Computed values

When a surface W atom (bonded to 10 W, and to N of the adsorbate; 0.1 Å above the adsorbate-free surface's top heavy atom) beside intact adsorbed SiMe3(NHSiMe3) on clean W(110) surface (areal coverage of 0.88 per square nanometer) is calculated with RPBE ΔSCF on r²SCAN+rVV10 geometries (remark: its lab check passed, but had no case like this; at best metastable, as a reacted form is lower), the BE(W 4f7/2) relative to the Fermi edge with single-line experimental calibration is 31.33 eV and the W 4f7/2 binding energy shift relative to the substrate peak is -0.06 eV.